DFT results

Calculations on AlCuSeTe in I2_12_12_1, No. 24 with evGW0@r²SCAN yield a calculated band gap of 1.73 eV. Calculations on ordered Mg0.75Zn0.25Se in R-3m, No. 166 with DFT (r2SCAN) yield a calculated band gap of 1.42 eV. With DSH+SOC, we obtain for La4S2TeSeH4 in C2/m (-1.5% biaxial strain in the (010) plane) a calculated band gap of 2.78 eV. With PBEsol+DMFT, we obtain for FNa2O2Rh in P-3m1, No. 164 a calculated band gap of 1.93 eV. Calculations on LiPd2Sn in Fm-3m, No. 225 with hybrid DFT (HSE06) yield a calculated band gap of 0.00 eV. Calculations on CoMn2Ni3 in P2/m, No. 10 (at the lattice parameters of CoNi3Al2) with HISS (remark: doubtful: it relaxed to a cell whose proportions differ from the given one's by over 8%) yield a calculated band gap of 0.00 eV. With DFT (PBEsol), we obtain for CCuNSe in P6_3mc, No. 186 (at the lattice parameters of CuCNS) a calculated band gap of 1.48 eV. With HISS, we obtain for Al2TiO5 in Cmcm (on the lattice of Sc2TiO5) a calculated band gap of 5.20 eV. With DFT (PBEsol), we obtain for GaAsSSe3 in P1 a calculated band gap of 0.65 eV. With DFT (r2SCAN), we obtain for Ba2CaO3S3Zn3 in R3, No. 146 ((0001)-plane biaxial strain: -1.5%) a calculated band gap of 3.16 eV. With DFT (LDA), we obtain for AlSbTeZn in R3m, No. 160 a calculated band gap of 1.29 eV. With vdW-DF, we obtain for La2Rh2Ag in P2/m (+2.4% biaxial strain in the (001) plane, other dimensions held) a calculated band gap of 0.00 eV. With HSEsol, we obtain for Co2Ge2Sn in P-3m1, No. 164 a calculated band gap of 0.00 eV. Calculations on ordered YTiSi0.5Ge0.5 in Imma, No. 74 with vdW-DF-cx yield a calculated band gap of 0.00 eV. With DFT (r2SCAN), we obtain for Br2Cl4PbRbSb in C2, No. 5 a calculated band gap of 3.21 eV. Calculations on InMnPtRh in F-43m, No. 216 with rSCAN yield a calculated band gap of 0.00 eV.